Computed values

Q: What does HSE06 give for K2CuTe2 in C2/m?
A: The calculated band gap with spin-orbit coupling is 0.00 eV.

Task: estimate the r2SCAN result for CoAuSe2 in P63/mmc.
Answer: calculated band gap with spin-orbit coupling 0.00 eV

Q: What does r²SCAN+rVV10 give for BaPtTe in P63/mmc?
A: The calculated band gap with spin-orbit coupling is 0.00 eV.

Task: estimate the r2SCAN result for YCu3Pt4O12 in Im-3.
Answer: calculated band gap with spin-orbit coupling 0.00 eV

Task: estimate the r2SCAN result for PuPdGa in P63/mmc.
Answer: calculated band gap with spin-orbit coupling 0.00 eV

Task: estimate the HSE06 result for Ba4CuNb3O12 in Im-3m.
Answer: calculated band gap with spin-orbit coupling 1.19 eV

Task: estimate the r2SCAN result for Ca2MgPt2 in C2/c.
Answer: calculated band gap with spin-orbit coupling 0.00 eV

Task: estimate the r2SCAN result for Cu2PdSn in Pmmn.
Answer: calculated band gap with spin-orbit coupling 0.00 eV

Q: What does HSE06 give for PdBiSb in F-43m?
A: The calculated band gap with spin-orbit coupling is 0.00 eV.

Task: estimate the r²SCAN+rVV10 result for InIr2Te3 in P-3m1.
Answer: calculated band gap with spin-orbit coupling 0.00 eV

Q: What does r²SCAN+rVV10 give for Cs2At2Cl5 in C2/m?
A: The calculated band gap with spin-orbit coupling is 0.00 eV.

Task: estimate the r2SCAN result for Nb6PtC4 in Cmcm.
Answer: calculated band gap with spin-orbit coupling 0.00 eV